Computed values

[r2SCAN] CdBrF [Imma]: net spin moment = 0.00 μB/atom
[r²SCAN+U] PbMn2OF4 [Imm2]: theoretical density = 5.88 g/cm^3, energy relative to competing phases = 67 meV atom⁻¹
[PBE] Li2BeB [F-43m]: formation energy per atom = 0.20 eV per atom
[PBE] Rb2GeBr6 [Fm-3m]: net spin moment = 0.00 μB/atom